DFT results

B2 Na3 O6 Sc1 (P2_1/c, no. 14); r2SCAN; ion-clamped dielectric constant 2.88; ε_ion 7.59; RI 1.70; Δn 0.102; below-gap reflectance 0.067; high-frequency polarizability α∞ 12.1 Å³ per formula unit
β-quartz beryllium fluoride; r2SCAN (remark: has imaginary modes); ion-clamped dielectric constant 1.71; RI 1.31; Δn 0.002; below-gap reflectance 0.018; high-frequency polarizability α∞ 1.67 Å³ per formula unit; max. polar LO freq. 987 cm-1 [measured: BeF2 (amorphous): refractive index = 1.275 (visible light, printed wavelength doubtful)]